[r2SCAN+rVV10] amorphous Si₃N₄ with surface NH₂ (4.3 nm⁻²) and NH (4.3 nm⁻²), band of the N-H stretch of weakly hydrogen-bonded NH bonded to Hf and two Si (one mode per cell) at the reacting site after the step N-H* + Hf(NMe2)4 → N-Hf(NMe2)3* + HNMe2, 1.2 nm² cell (remark: one small patch, and a learned potential made the glass; the product may have lower forms): ⟨d⟩ of the stretching bonds = 1.027 Å, Cartesian interatomic force constant along the bond = 35.9 eV/Å², hydrogen-bonded H···N separation = 2.23 Å
[r2SCAN+rVV10] clean Ir(111) surface, band of the symmetric N-H stretch of NH2 bonded to two Ir (2 modes per cell) at the reacting site after the step N2H4 → NH2* + NH2* (N2H4 dissociates at its N-N bond), 1.0 nm² cell (remark: the product may have lower forms): ⟨d⟩ of the stretching bonds = 1.016 Å, Cartesian interatomic force constant along the bond = 40.2 eV/Å²
[PBEsol] Si(111), with one OH on each top Si atom, band of the symmetric Si-O stretch of O bonded to two Si (mixed with the symmetric Si-C stretch of CH3 bonded to Si; one mode per cell) at the reacting site after the step O-H* + SiMe3(NMe2) → O-SiMe3* + HNMe2, 1.2 nm² cell (remark: an idealized termination; the product may have lower forms): ⟨d⟩ of the stretching bonds = 1.650 Å
[r2SCAN+rVV10] clean W(110) surface, band of the symmetric W-C stretch of C bonded to O and three W (mixed with the skeletal bend at C bonded to O and three W; one mode per cell) at the reacting site after the step Ru(dmbd)(CO)3 → Ru(dmbd)(CO)2* + CO* (dmbd = 2,3-dimethylbutadiene), 1.1 nm² cell (remark: the product may have lower forms): ⟨d⟩ of the stretching bonds = 2.139 Å, Cartesian interatomic force constant along the bond = 9.3 eV/Å², proportion of the band due to the named motion = 52 %
[PBEsol] clean Mo(110) surface, band of the C-C stretch of C bonded to three C and Ru (mixed with the antisymmetric deformation of CH3 bonded to C; one mode per cell) at the reacting site after the step Ru(dmbd)(CO)3 → Ru(dmbd)(CO)2* + CO* (dmbd = 2,3-dimethylbutadiene), 1.1 nm² cell (remark: the product may have lower forms): ⟨d⟩ of the stretching bonds = 1.437 Å
[rev-vdW-DF2] α-cristobalite SiO2(101) with 4.9 single silanols per nm², band of the Si-O stretch of OH bonded to Si (mixed with the motion of the slab's own bonds; bend of OH bonded to Si; the lower in wavenumber of 2 such; one mode per cell) at the reacting site after the step O-HfI3* + H2S → O-HfI2(SH)* + HI (earlier: HfI4 binds at O-H and loses I as HI), 1.6 nm² cell (remark: the product may have lower forms): ⟨d⟩ of the stretching bonds = 1.628 Å
[rev-vdW-DF2] clean Rh(111) surface, band of the Rh-N stretch of NH2 bonded to N and Rh (mixed with the skeletal bend at NH bonded to N and two Rh; one mode per cell) at the reacting site after the step N2H4 → NHNH2* + H* (N2H4 dissociates at a bond to H), 1.0 nm² cell (remark: the product may have lower forms): ⟨d⟩ of the stretching bonds = 2.125 Å
[r2SCAN+rVV10] hydroxylated hexagonal La2O3(0001), with 10.0 OH per nm², band of the O-H stretch of weakly hydrogen-bonded OH bonded to three La (the higher in wavenumber of 2 such; 2 modes per cell) at the reacting site before the step O-H* + HfCl4 → O-HfCl3* + HCl, 1.2 nm² cell (remark: one of several forms of this termination): ⟨d⟩ of the stretching bonds = 0.962 Å, Cartesian interatomic force constant along the bond = 49.3 eV/Å², hydrogen-bonded H···O separation = 2.44 Å
[rev-vdW-DF2] hydroxylated m-HfO₂(1̄11) with 2.3 terminal and 2.3 bridging OH groups per nm², band of the Hf-O stretch of O bonded to Hf and Mo (mixed with the antisymmetric Hf-O stretch of O bonded to three Hf and Mo; Mo-O stretch of O bonded to three Hf and Mo; one mode per cell) at the reacting site before the step O-H* + O-MoO2Cl* → (O)2MoO2* + HCl (earlier: MoO2Cl2 binds at O-H and loses Cl as HCl), 1.3 nm² cell (remark: other bonds also changed, which the equation doesn't show): ⟨d⟩ of the stretching bonds = 2.214 Å
[rev-vdW-DF2] bare (0001) surface of α-Al₂O₃, band of the antisymmetric C-H stretch of CH3 bonded to N (mixed with the antisymmetric C-H stretch of CH3 bonded to Si; the higher in wavenumber of 2 such; 2 modes per cell) at the reacting site after the step SiMe2(NMe2)2 → SiMe2(NMe2)* + NMe2*, 1.4 nm² cell (remark: other bonds also changed, which the equation doesn't show; the product may have lower forms): ⟨d⟩ of the stretching bonds = 1.099 Å
[PBEsol] p(2×2) buckled-dimer reconstruction of clean Ge(100), band of the Ge-O stretch of O bonded to Ge and Mo (one mode per cell) at the reacting site before the step MoO2Cl* → MoO2* + Cl* (earlier: MoO2Cl2 dissociates at its bond to Cl), 1.3 nm² cell: ⟨d⟩ of the stretching bonds = 1.908 Å
[r2SCAN+rVV10] clean Al(111) surface, band of the C-C stretch of CH bonded to two C and Ru (the lower in wavenumber of 2 such; one mode per cell) at the reacting site after the step RuCp2 → Ru(C5H5)* + C5H5*, 1.1 nm² cell (remark: the product may have lower forms): ⟨d⟩ of the stretching bonds = 1.427 Å, Cartesian interatomic force constant along the bond = 27.6 eV/Å²
[rev-vdW-DF2] a-InGaZnO₄ terminated by OH at an areal density of 6.9 nm⁻², band of the symmetric Si-H stretch of SiH2 bonded to two O (one mode per cell) at the reacting site after the step O-SiH3* + H2O → O-SiH2(OH)* + H2 (earlier: SiH3(NiPr2) binds at O-H and loses NiPr2 as HNiPr2), 1.2 nm² cell (remark: one small patch, and a learned potential made the glass; the product may have lower forms): ⟨d⟩ of the stretching bonds = 1.503 Å
[r2SCAN+rVV10] bare Ru(0001), band of the Ru-O stretch of O bonded to C and Ru (2 modes per cell) at the reacting site after the step Cu(acac)2 → Cu(acac)* + acac*, 1.0 nm² cell (remark: the product may have lower forms): ⟨d⟩ of the stretching bonds = 2.083 Å, Cartesian interatomic force constant along the bond = 7.9 eV/Å², proportion of the band due to the named motion = 38 %
[r2SCAN+rVV10] otherwise clean Si0.75Ge0.25(001)-2×1, band of the Si-H stretch of SiH bonded to Ge and two Si (one mode per cell) at the reacting site before the step H* + H* → H2(g) (at the two atoms of one dimer (Si-H and Si-H)), 2.4 nm² cell: ⟨d⟩ of the stretching bonds = 1.492 Å, Cartesian interatomic force constant along the bond = 16.2 eV/Å²
[r2SCAN+rVV10] clean Si₀.₂₅Ge₀.₇₅(001)-2×1, band of the antisymmetric C-H stretch of CH3 bonded to Si (2 modes per cell) at the reacting site after the step SiH3CH3(g) → SiH2CH3* + H* (at the two atoms of one dimer (bare Si and bare Si)), 2.5 nm² cell (remark: the product may have lower forms): ⟨d⟩ of the stretching bonds = 1.094 Å, Cartesian interatomic force constant along the bond = 30.2 eV/Å²